DFT results

the MoF6* + Si* -> MoF5* + SiF* step on the Si-terminated Mo5Si3(110) slab was studied in harmonic transition-state theory on rev-vdW-DF2 (remark: this method missed its lab check on barriers; the saddle is only one stage's, and another may be higher; DFT didn't follow the whole path), where its common logarithm of the rate constant of the forward reaction in s⁻¹ per site, at 200 °C and unit coverages equals 7.8, its common logarithm of the rate constant of the forward reaction in s⁻¹ per site, at 300 °C and unit coverages equals 8.8, its common logarithm of the rate constant of the forward reaction in s⁻¹ per site, at 400 °C and unit coverages equals 9.5 and its log10 of the backward rate constant in site⁻¹ s⁻¹ at 300 °C and unit coverages equals -6.5. Within harmonic transition-state theory on rev-vdW-DF2, the reaction Rh(cod)(Cp)* → Rh(cyclo[CCHCHCHCH])(cod)* + H* on Rh(111) precovered with 5.1 O per nm² (1.57 nm² cell, cod: 1,5-cyclooctadiene) (remark: this method missed its lab check on clean surfaces' barriers; the barrier may be too high, as the path starts above the reactants' lowest state; may be too fast, as any rise to the separated fragments isn't counted) is found to have a decadic logarithm of the forward rate coefficient in s⁻¹ at 200 °C of 8.1, a decadic logarithm of the forward rate coefficient in s⁻¹ at 300 °C of 9.0 and a decadic logarithm of the forward rate coefficient in s⁻¹ at 400 °C of 9.6. Within harmonic transition-state theory on optB88-vdW//rev-vdW-DF2, the reaction CNH* → CN* + H* on Ir(111) (remark: the same calculation in rev-vdW-DF2 missed its lab check on barriers) is found to have a decadic logarithm of the forward rate coefficient in s⁻¹ at 200 °C of -1.4, a decadic logarithm of the forward rate coefficient in s⁻¹ at 300 °C of 0.8, a decadic logarithm of the forward rate coefficient in s⁻¹ at 400 °C of 2.4 and a log10 of the backward rate constant in site⁻¹ s⁻¹ at 300 °C and unit coverages of 4.8. the reaction Al(EtCp)Cl2* → Al(EtCp)Cl* + Cl* on Al/Ni-terminated NiAl(110) was studied in harmonic transition-state theory on rev-vdW-DF2 (remark: this method missed its lab check on barriers), where its decadic logarithm of the forward rate coefficient in s⁻¹ at 200 °C equals 10.4, its decadic logarithm of the forward rate coefficient in s⁻¹ at 300 °C equals 10.8, its decadic logarithm of the forward rate coefficient in s⁻¹ at 400 °C equals 11.1, its log10 of the backward rate constant in site⁻¹ s⁻¹ at 300 °C and unit coverages equals 11.9 and its log10 of the probability of reaction per surface impingement from the gas at 300 °C equals 0.0. the reaction RuF2* + H* → RuF* + HF* on the Ru(0001) surface was studied in harmonic transition-state theory on rev-vdW-DF2 (remark: this method missed its lab check on barriers; a lower path, on which other bonds change too, may exist), where its common logarithm of the rate constant of the forward reaction in s⁻¹ per site, at 200 °C and unit coverages equals 2.5, its common logarithm of the rate constant of the forward reaction in s⁻¹ per site, at 300 °C and unit coverages equals 4.5 and its common logarithm of the rate constant of the forward reaction in s⁻¹ per site, at 400 °C and unit coverages equals 6.0. Within harmonic transition-state theory on rev-vdW-DF2, the reaction TiHF3* + H* → TiF3* + H2* on Al-terminated Al3Ti(110) (remark: this method missed its lab check on barriers; the saddle is only one stage's, and another may be higher; DFT didn't follow the whole path) is found to have a common logarithm of the rate constant of the forward reaction in s⁻¹ per site, at 200 °C and unit coverages of 4.5, a common logarithm of the rate constant of the forward reaction in s⁻¹ per site, at 300 °C and unit coverages of 6.1, a common logarithm of the rate constant of the forward reaction in s⁻¹ per site, at 400 °C and unit coverages of 7.2 and a log10 of the backward rate constant in site⁻¹ s⁻¹ at 300 °C and unit coverages of 8.6. the bond scission of adsorbed CH3CH2I that gives CH3CHI* and H* on copper (111) was studied in harmonic transition-state theory on RPBE//rev-vdW-DF2 (remark: the reactant is unbound in this method, so this means little), where its decadic logarithm of the forward rate coefficient in s⁻¹ at 200 °C equals -5.0, its decadic logarithm of the forward rate coefficient in s⁻¹ at 300 °C equals -2.0 and its decadic logarithm of the forward rate coefficient in s⁻¹ at 400 °C equals 0.2. CF3CCHC(CF2)O* → CF2CCHC(CF2)O* + F* on the Al-terminated θ-CuAl2(001) surface was studied in harmonic transition-state theory on rev-vdW-DF2 (remark: this method missed its lab check on barriers; the barrier may be far too high, as the path may not begin at the reactant's lowest pose), where its decadic logarithm of the forward rate coefficient in s⁻¹ at 200 °C equals 5.9, its decadic logarithm of the forward rate coefficient in s⁻¹ at 300 °C equals 7.1, its decadic logarithm of the forward rate coefficient in s⁻¹ at 400 °C equals 7.9 and its log10 of the backward rate constant in site⁻¹ s⁻¹ at 300 °C and unit coverages equals -4.9. the reaction RhHCl2* + H* → RhCl2* + H2* on the Al/Rh-terminated RhAl(110) surface was studied in harmonic transition-state theory on optB88-vdW//rev-vdW-DF2 (remark: the same calculation in rev-vdW-DF2 missed its lab check on barriers), where its common logarithm of the rate constant of the forward reaction in s⁻¹ per site, at 200 °C and unit coverages equals 5.3, its common logarithm of the rate constant of the forward reaction in s⁻¹ per site, at 300 °C and unit coverages equals 6.7, its common logarithm of the rate constant of the forward reaction in s⁻¹ per site, at 400 °C and unit coverages equals 7.7 and its log10 of the backward rate constant in site⁻¹ s⁻¹ at 300 °C and unit coverages equals 8.4. Within harmonic transition-state theory on RPBE//rev-vdW-DF2, AlCl2(a) → AlCl(a) + Cl(a) on the Al-terminated (100) face of RuAl is found to have a decadic logarithm of the forward rate coefficient in s⁻¹ at 200 °C of 8.5, a decadic logarithm of the forward rate coefficient in s⁻¹ at 300 °C of 9.2, a decadic logarithm of the forward rate coefficient in s⁻¹ at 400 °C of 9.8 and a log10 of the backward rate constant in site⁻¹ s⁻¹ at 300 °C and unit coverages of 9.1. the reaction CH2CNCH2* → CH2CN* + CH2* on Si-terminated IrSi(011) (axes b < a < c) was studied in harmonic transition-state theory on optB88-vdW//rev-vdW-DF2 (remark: the same calculation in rev-vdW-DF2 missed its lab check on barriers), where its decadic logarithm of the forward rate coefficient in s⁻¹ at 200 °C equals 5.9, its decadic logarithm of the forward rate coefficient in s⁻¹ at 300 °C equals 7.4, its decadic logarithm of the forward rate coefficient in s⁻¹ at 400 °C equals 8.4 and its log10 of the backward rate constant in site⁻¹ s⁻¹ at 300 °C and unit coverages equals 3.7. the reaction IrCp(CO)* → Ir(Cp)* + CO* on Al/Ir-terminated IrAl(110) was studied in harmonic transition-state theory on r2SCAN+rVV10//rev-vdW-DF2 (remark: the same calculation in rev-vdW-DF2 missed its lab check on barriers), where its decadic logarithm of the forward rate coefficient in s⁻¹ at 200 °C equals 11.7, its decadic logarithm of the forward rate coefficient in s⁻¹ at 300 °C equals 11.9, its decadic logarithm of the forward rate coefficient in s⁻¹ at 400 °C equals 12.0 and its log10 of the backward rate constant in site⁻¹ s⁻¹ at 300 °C and unit coverages equals 7.7. SiH3N(CH3)2(a) → SiH2N(CH3)2(a) + H(a) on the Si-terminated (10-12) face of NbSi2 was studied in harmonic transition-state theory on optB88-vdW//rev-vdW-DF2 (remark: the same calculation in rev-vdW-DF2 missed its lab check on barriers; it probably has a faster way to split), where its decadic logarithm of the forward rate coefficient in s⁻¹ at 200 °C equals 12.8, its decadic logarithm of the forward rate coefficient in s⁻¹ at 300 °C equals 12.9, its decadic logarithm of the forward rate coefficient in s⁻¹ at 400 °C equals 13.0, its log10 of the backward rate constant in site⁻¹ s⁻¹ at 300 °C and unit coverages equals 7.7 and its log10 of the probability of reaction per surface impingement from the gas at 300 °C equals 0.0. Within harmonic transition-state theory on r2SCAN+rVV10//rev-vdW-DF2, the reaction CH3CHCO* + O* → CH2CHCO* + OH* on Co(0001) (remark: the same calculation in rev-vdW-DF2 missed its lab check on barriers) is found to have a common logarithm of the rate constant of the forward reaction in s⁻¹ per site, at 200 °C and unit coverages of 1.2, a common logarithm of the rate constant of the forward reaction in s⁻¹ per site, at 300 °C and unit coverages of 3.2, a common logarithm of the rate constant of the forward reaction in s⁻¹ per site, at 400 °C and unit coverages of 4.6 and a log10 of the backward rate constant in site⁻¹ s⁻¹ at 300 °C and unit coverages of 0.3. Within harmonic transition-state theory on rev-vdW-DF2, the dissociation of adsorbed SiBrCl3 into adsorbed SiBrCl2 and adsorbed Cl on the Si-terminated (021) surface of C49-TiSi2 (indexed with a < c < b) (remark: this method missed its lab check on barriers) is found to have a decadic logarithm of the forward rate coefficient in s⁻¹ at 200 °C of 6.5, a decadic logarithm of the forward rate coefficient in s⁻¹ at 300 °C of 7.6, a decadic logarithm of the forward rate coefficient in s⁻¹ at 400 °C of 8.3, a log10 of the backward rate constant in site⁻¹ s⁻¹ at 300 °C and unit coverages of -3.1 and a log10 of the probability of reaction per surface impingement from the gas at 300 °C of -6.0. Within harmonic transition-state theory on optB88-vdW//rev-vdW-DF2, the transfer of one bromine atom from adsorbed Mo(NH)Br3 to the Mo/N-terminated β-Mo2N(001) surface to leave adsorbed Mo(NH)Br2 (remark: the same calculation in rev-vdW-DF2 missed its lab check on barriers; the program warned about an electronic state) is found to have a decadic logarithm of the forward rate coefficient in s⁻¹ at 200 °C of 10.3, a decadic logarithm of the forward rate coefficient in s⁻¹ at 300 °C of 10.7, a decadic logarithm of the forward rate coefficient in s⁻¹ at 400 °C of 11.0 and a log10 of the backward rate constant in site⁻¹ s⁻¹ at 300 °C and unit coverages of 10.5. the reaction TaCl5* → TaCl4* + Cl* on Al-terminated Al3Ta(110) was studied in harmonic transition-state theory on rev-vdW-DF2 (remark: this method missed its lab check on barriers; the program warned about an electronic state), where its decadic logarithm of the forward rate coefficient in s⁻¹ at 200 °C equals 9.7, its decadic logarithm of the forward rate coefficient in s⁻¹ at 300 °C equals 10.3, its decadic logarithm of the forward rate coefficient in s⁻¹ at 400 °C equals 10.6, its log10 of the backward rate constant in site⁻¹ s⁻¹ at 300 °C and unit coverages equals 1.5 and its log10 of the probability of reaction per surface impingement from the gas at 300 °C equals 0.0. Within harmonic transition-state theory on r2SCAN+rVV10//rev-vdW-DF2, the bond scission of adsorbed N2O that gives NO* and N* on nickel (111) (remark: the same calculation in rev-vdW-DF2 missed its lab check on barriers) is found to have a decadic logarithm of the forward rate coefficient in s⁻¹ at 200 °C of 6.7, a decadic logarithm of the forward rate coefficient in s⁻¹ at 300 °C of 7.9, a decadic logarithm of the forward rate coefficient in s⁻¹ at 400 °C of 8.7, a log10 of the backward rate constant in site⁻¹ s⁻¹ at 300 °C and unit coverages of -3.0 and a log10 of the probability of reaction per surface impingement from the gas at 300 °C of -0.4. Within harmonic transition-state theory on rev-vdW-DF2, the reaction Ni(CH3C(O)CHC(CH2)O)* → Ni* + CH3C(O)CHC(CH2)O* on Ni/Si-terminated NiSi(111) (remark: this method missed its lab check on barriers) is found to have a decadic logarithm of the forward rate coefficient in s⁻¹ at 200 °C of 4.6, a decadic logarithm of the forward rate coefficient in s⁻¹ at 300 °C of 6.0, a decadic logarithm of the forward rate coefficient in s⁻¹ at 400 °C of 7.0 and a log10 of the backward rate constant in site⁻¹ s⁻¹ at 300 °C and unit coverages of 2.3. Within harmonic transition-state theory on RPBE//rev-vdW-DF2, SiH3SiHSiH3 dissociation into SiH3SiH and SiH3 on the Ni-terminated (100) surface of δ-Ni2Si (lattice axes b < a < c) (remark: a bond is so stretched that an adsorbate may be little more than its pieces; the barrier may be too low, as DFT didn't follow the whole path; only an estimate, as no saddle converged) is found to have a decadic logarithm of the forward rate coefficient in s⁻¹ at 200 °C of 6.3, a decadic logarithm of the forward rate coefficient in s⁻¹ at 300 °C of 7.5 and a decadic logarithm of the forward rate coefficient in s⁻¹ at 400 °C of 8.3. Within harmonic transition-state theory on optB88-vdW//rev-vdW-DF2, the surface reaction SiH2Cl(ads) → SiHCl(ads) + H(ads) on ScSi(010) with mixed Sc/Si termination (c < a < b) (remark: the same calculation in rev-vdW-DF2 missed its lab check on barriers; no saddle, as the path falls straight to the products) is found to have a decadic logarithm of the forward rate coefficient in s⁻¹ at 200 °C of 11.1, a decadic logarithm of the forward rate coefficient in s⁻¹ at 300 °C of 11.2, a decadic logarithm of the forward rate coefficient in s⁻¹ at 400 °C of 11.3 and a log10 of the backward rate constant in site⁻¹ s⁻¹ at 300 °C and unit coverages of 12.5. isomerization of the cyclic adsorbate cyclo[C(CH2CH3)(O)CHCHCHCHCH]* to ring-opened CH3CH2C(O)CHCHCHCHCH* on Mo(110) was studied in harmonic transition-state theory on RPBE//rev-vdW-DF2, where its decadic logarithm of the forward rate coefficient in s⁻¹ at 200 °C equals 8.1, its decadic logarithm of the forward rate coefficient in s⁻¹ at 300 °C equals 9.0, its decadic logarithm of the forward rate coefficient in s⁻¹ at 400 °C equals 9.6 and its log10 k_r (s⁻¹) for the reverse reaction at 300 °C equals 3.8. the elementary step TiBr4* + AlH2* → AlH2Br* + TiBr3* on the Al-terminated (110) surface of γ-TiAl was studied in harmonic transition-state theory on r2SCAN+rVV10//rev-vdW-DF2 (remark: the same calculation in rev-vdW-DF2 missed its lab check on barriers; the slab's lower magnetic state isn't used), where its common logarithm of the rate constant of the forward reaction in s⁻¹ per site, at 200 °C and unit coverages equals 9.8, its common logarithm of the rate constant of the forward reaction in s⁻¹ per site, at 300 °C and unit coverages equals 10.3 and its common logarithm of the rate constant of the forward reaction in s⁻¹ per site, at 400 °C and unit coverages equals 10.7. the reaction H2* → 2 H* on Al/Co-terminated CoAl(110) was studied in harmonic transition-state theory on optB88-vdW//rev-vdW-DF2 (remark: the same calculation in rev-vdW-DF2 missed its lab check on barriers; it probably has a faster way to split; the saddle is mainly another motion than the bond's breaking), where its decadic logarithm of the forward rate coefficient in s⁻¹ at 200 °C equals 10.3, its decadic logarithm of the forward rate coefficient in s⁻¹ at 300 °C equals 10.4, its decadic logarithm of the forward rate coefficient in s⁻¹ at 400 °C equals 10.5, its log10 of the backward rate constant in site⁻¹ s⁻¹ at 300 °C and unit coverages equals 1.9 and its log10 of the probability of reaction per surface impingement from the gas at 300 °C equals -1.0. the reaction CH3N(C)CH2* + O* → CH3N(C)CH* + OH* on the W(110) surface was studied in harmonic transition-state theory on r2SCAN+rVV10//rev-vdW-DF2 (remark: the same calculation in rev-vdW-DF2 missed its lab check on barriers), where its common logarithm of the rate constant of the forward reaction in s⁻¹ per site, at 200 °C and unit coverages equals -1.9, its common logarithm of the rate constant of the forward reaction in s⁻¹ per site, at 300 °C and unit coverages equals 0.8, its common logarithm of the rate constant of the forward reaction in s⁻¹ per site, at 400 °C and unit coverages equals 2.6 and its log10 of the backward rate constant in site⁻¹ s⁻¹ at 300 °C and unit coverages equals 7.1. the reaction Ti(N(CH3)2)2(NH2)* + H* → Ti(N(CH3)2)(NH2)* + HN(CH3)2* on N/Ti-terminated TiN(100) was studied in harmonic transition-state theory on rev-vdW-DF2 (remark: this method missed its lab check on barriers; the saddle is only one stage's, and another may be higher; DFT didn't follow the whole path), where its common logarithm of the rate constant of the forward reaction in s⁻¹ per site, at 200 °C and unit coverages equals -1.0, its common logarithm of the rate constant of the forward reaction in s⁻¹ per site, at 300 °C and unit coverages equals 1.5, its common logarithm of the rate constant of the forward reaction in s⁻¹ per site, at 400 °C and unit coverages equals 3.2 and its log10 of the backward rate constant in site⁻¹ s⁻¹ at 300 °C and unit coverages equals 4.8. the reaction CH2CHC* → CHCHC* + H* on Mo/Si-terminated tetragonal MoSi2(110) was studied in harmonic transition-state theory on r2SCAN+rVV10//rev-vdW-DF2 (remark: the same calculation in rev-vdW-DF2 missed its lab check on barriers), where its decadic logarithm of the forward rate coefficient in s⁻¹ at 200 °C equals 3.9, its decadic logarithm of the forward rate coefficient in s⁻¹ at 300 °C equals 5.5, its decadic logarithm of the forward rate coefficient in s⁻¹ at 400 °C equals 6.6 and its log10 of the backward rate constant in site⁻¹ s⁻¹ at 300 °C and unit coverages equals 4.6. Within harmonic transition-state theory on RPBE//rev-vdW-DF2, NH3_ad + Cl_ad → NH2_ad + HCl_ad on TaN(10-11) (ε phase, N-terminated) (remark: freeing the products takes more than this barrier; only an estimate, as no saddle converged; a reactant or product has no intact minimum) is found to have a common logarithm of the rate constant of the forward reaction in s⁻¹ per site, at 200 °C and unit coverages of -5.3, a common logarithm of the rate constant of the forward reaction in s⁻¹ per site, at 300 °C and unit coverages of -2.0 and a common logarithm of the rate constant of the forward reaction in s⁻¹ per site, at 400 °C and unit coverages of 0.4. Within harmonic transition-state theory on optB88-vdW//rev-vdW-DF2, decomposition of surface-bound W(CO) to W* and CO* on Si-terminated tetragonal WSi2 (112) (remark: the same calculation in rev-vdW-DF2 missed its lab check on barriers) is found to have a decadic logarithm of the forward rate coefficient in s⁻¹ at 200 °C of -1.4, a decadic logarithm of the forward rate coefficient in s⁻¹ at 300 °C of 1.0, a decadic logarithm of the forward rate coefficient in s⁻¹ at 400 °C of 2.6 and a log10 of the backward rate constant in site⁻¹ s⁻¹ at 300 °C and unit coverages of 13.0. CH3CH2CH2C(a) → CH3CH2CHC(a) + H(a) on the Si-terminated (110) face of Mo3Si was studied in harmonic transition-state theory on rev-vdW-DF2 (remark: this method missed its lab check on barriers), where its decadic logarithm of the forward rate coefficient in s⁻¹ at 200 °C equals 8.9, its decadic logarithm of the forward rate coefficient in s⁻¹ at 300 °C equals 9.6, its decadic logarithm of the forward rate coefficient in s⁻¹ at 400 °C equals 10.1 and its log10 of the backward rate constant in site⁻¹ s⁻¹ at 300 °C and unit coverages equals 10.8. SiClF3(a) → SiClF2(a) + F(a) on the Si-terminated (10-12) face of TaSi2 was studied in harmonic transition-state theory on RPBE//rev-vdW-DF2 (remark: the saddle is mainly another motion than the bond's breaking; the reactant is unbound in this method, so this means little), where its decadic logarithm of the forward rate coefficient in s⁻¹ at 200 °C equals 1.2, its decadic logarithm of the forward rate coefficient in s⁻¹ at 300 °C equals 3.1 and its decadic logarithm of the forward rate coefficient in s⁻¹ at 400 °C equals 4.4. Within harmonic transition-state theory on rev-vdW-DF2, the reaction SiIN(C(CH3)(NCH3))(CH3)* → SiN(C(CH3)(NCH3))(CH3)* + I* on Si-terminated NiSi2(111) (remark: this method missed its lab check on barriers) is found to have a decadic logarithm of the forward rate coefficient in s⁻¹ at 200 °C of 9.9, a decadic logarithm of the forward rate coefficient in s⁻¹ at 300 °C of 10.4, a decadic logarithm of the forward rate coefficient in s⁻¹ at 400 °C of 10.7 and a log10 of the backward rate constant in site⁻¹ s⁻¹ at 300 °C and unit coverages of 9.7.